First-principles data

monoclinic hafnium(IV) oxide (space group P2$_1$/c), Mg$_{Hf}$–Ta$_{Hf}$ complex by r²SCAN (remark: the host may rearrange around Mg_Hf–Ta_Hf(+1)) → E(−/+) - E$_{VBM}$ 0.28 eV
wurtzite gallium mononitride (space group P6$_3$mc), F$_{i}$–H$_{i}$ complex by r²SCAN (remark: F_i–H_i can rearrange into a lower defect; F_i can rearrange into a lower defect) → E$_b$ ((F$_{i}$-H$_{i}$)$^{•}$ formed from F$_{i}^{×}$ + H$_{i}^{•}$, energy released on pairing) 0.81 eV, E$_b$ ((F$_{i}$-H$_{i}$)$^{×}$ formed from F$_{i}$′ + H$_{i}^{•}$, energy released on pairing) 1.38 eV
Ag$_4$P$_2$S$_7$ (space group C2/c), point defect F$_{S}$, site 8f at 0.0 0.37 0.6 by r²SCAN with HSE06 band edges → zero-phonon line (ZPL) for electron capture at q = 0 1.55 eV, lattice relaxation energy for electron capture by the 0 charge state 0.90 eV, average phonon energy for electron capture in charge state 0 25 meV, classical electron capture barrier for charge state 0 0.12 eV, PL band maximum ħω_max for radiative capture of a CBM electron in charge state 0 0.65 eV, photoluminescence linewidth at 300 K for recombination of a conduction-band electron with the defect in charge state 0 0.53 eV
Sr$_2$ZnAsN (space group P2$_1$/m), (001) face, Sr termination above As, from the bulk band edges by r²SCAN → E$_{vac}$ − E$_{VBM}$ 2.31 eV